First-principles data

## tetragonal CsTb7Ni4Cu12Si14Bi2 [#123]
r²SCAN results
compression modulus: 87 GPa

## monoclinic Sn3MoTe3O2F16 [#5]
r²SCAN+rVV10 results
compression modulus: 24 GPa

## trigonal In2Nb3HS6 [#165]
r²SCAN+rVV10 results
compression modulus: 36 GPa

## monoclinic K2TiO2(O2) [#15]
r²SCAN results
compression modulus: 56 GPa